AuGaTe2 (I-42d) by SOGGA → volume 29.1 Å³ per atom
PbSeS (Ima2) by GGA-PBEsol → highest zone-centre vibration of the computed cell 374.0 cm⁻¹
Lu2O2HF (No. 160) by HSE06 hybrid DFT → density 9.079 g/cm³, mean distance to the nearest neighbour 2.252 Å, mean distance from H to its 10 nearest neighbours 2.492 Å, mean distance from F to its 10 nearest neighbours 2.506 Å
ordered Al1.5In0.5S3 (No. 146), using the Sc3InS6 cell parameters by GW (G0W0 from HSE06) → calculated smallest direct gap 2.304 eV
SeICl (No. 1) by DFT-LDA (remark: doubtful: it relaxed to a cell whose proportions differ from the given one's by over 8%) → volume 33.7 Å³ per atom
GaAl2P2Sb (I-4m2), at 1 GPa by DD-RSH-CAM → calculated band gap 1.58 eV
CaPdCuGa2 (No. 119) by GGA-PBEsol → lowest optical phonon at the zone centre (negative if imaginary) 54.25 cm⁻¹
BaPtSeO6 (No. 149) by HSE06 hybrid DFT → calculated band gap 3.84 eV